Calculated properties

Task: estimate the DFT-LDA result for the (11-20) surface of delafossite CuLaO₂ in R-3m, rhombohedral (5.8-Å-thick slab).
Answer: calculated Eg 1.62 eV

Q: What does DFT-LDA give for the (0 1 0) surface of orthorhombic zirconium diphosphide (ZrP₂) in Pnma, orthorhombic (7.0-Å-thick slab)?
A: The workfunction is 4.80 eV.

Q: What does MACE-MPA-0 (machine-learned potential) give for the (1 0 0) surface of monoclinic GeSiN₂O in P2₁, monoclinic (9.7-Å-thick slab)?
A: The E_surf is 1.59 J m⁻².

Task: estimate the SevenNet-0 (machine-learned potential) result for rhombohedral Zn₄HgS₅ in R3m, rhombohedral.
Answer: lowest optical phonon frequency at Γ (imaginary shown as negative) 31.39 1/cm